compound & space group & system & functional & remark & result \\
\hline
KIrO$_{2}$ & P-3m1, no. 164 & - & r2SCAN & - & formation energy from the elements -1.01 eV atom⁻¹ \\
BiSb3As4Se4 & Cm & - & PET-MAD-S 1.6+D3(BJ) (machine-learned potential) & - & formation energy from the elements -0.08 eV atom⁻¹ \\
C$_{7}$H$_{4}$Cl$_{2}$O & P2$_{1}$, no. 4 & (001) biaxial strain, ε = +1.5% & r2SCAN+D3(BJ) & doubtful & hole eff. mass (directional harmonic avg.) 2.799 m0 \\
Nb$_{3}$Pt$_{5}$ & P4/mmm, no. 123 & - & r2SCAN & - & theoretical density 16.29 g cm⁻³; average nearest-neighbor distance ⟨d$_{NN}$⟩ 2.785 Å; a-axis lattice constant 2.819 Å; unit cell dimension c 16.09 Å; mean distance between the niobium site and the 12 closest atoms 2.810 Å \\
ordered InP$_{0.25}$As$_{0.25}$Sb$_{0.5}$ & Aem2, no. 39 & at 2 GPa & r2SCAN & - & a-axis lattice constant 8.800 Å; length of lattice vector b 8.776 Å; unit cell dimension c 12.36 Å; theoretical density 5.629 g cm⁻³; average nearest-neighbor distance ⟨d$_{NN}$⟩ 2.625 Å; shortest As–neighbor distance in the first coordination shell 2.611 Å \\
VSiSe & P4/nmm & on the lattice of NbSiSe & LDA (VWN) & - & electronic DOS in a window of about ±0.2 eV centered on the Fermi energy 0.579 states/eV per atom \\
Cu3Rh & P63/mmc & - & SG4 & - & formation energy from the elements 0.07 eV atom⁻¹ \\
AuSi4Sb2 & C2/m & -1% biaxial strain in the (001) plane & HISS & - & calculated band gap 0.00 eV \\